Calculated properties

According to DFT (r2SCAN), vanadyl arsenate (C2) has a B_0 of 40 GPa. According to r²SCANh, HgAs2O6 (P-31m) has a computed energy band gap of 2.46 eV. When GeO2 (phase not stated) is measured, the formation enthalpy is -580 kJ/mol (298 K). According to hybrid DFT (HSE06), alpha-PbO2-type germanium dioxide (Pbcn) has an E_f of -1.66 eV atom⁻¹. According to hybrid DFT (HSE06), Cs2WO3(TeO3) (P2_1/m) has an E_f of -1.75 eV atom⁻¹. At the DFT (r2SCAN) level, Al2OSe2 (P-3m1) shows an average electron effective mass of 0.27 m0. At the DFT (r2SCAN) level, full-Heusler Ru2HfSn shows a density ρ of 12.66 g/cm3, a cohesive energy per atom of 6.25 eV atom⁻¹ and an electronic density of states at the Fermi level N(E_F) of 0.034 per eV per atom. At the DFT (r2SCAN) level, Zr4Ti4Re (R3) shows a B_0 of 108 GPa. At the r²SCAN+rVV10 level, the (131) surface of YGe3 (Cmcm) shows a surface energy σ of 1.10 J m-2.